## VNb2CN2 [P-3m1], on the lattice of TaNb2CN2
DFT-PBEsol results
net moment: 0.08 μB/atom

## trigonal palladium(II) metaarsenate [P-31m], (10-10)-plane biaxial strain: -0.5%
PET-MAD-S 1.6 (machine-learned potential) results
volume: 10.5 Å³/atom

## triclinic SrMg2Ti2O7 [P1]
DFT-PBEsol results
remark: doubtful: it relaxed to a cell whose proportions differ from the given one's by over 8%
hole mass (harmonic mean over directions): 1.788 m_e
energy relative to the Imm2 order: 32.04 meV/atom

## tetragonal Hf8Mo [I4/mmm], at the lattice parameters of Ta8Mo
DFT-PBEsol results
mean distance to the nearest neighbour: 2.770 Å
mean distance from the Hf site to its first shell of neighbours: 2.947 Å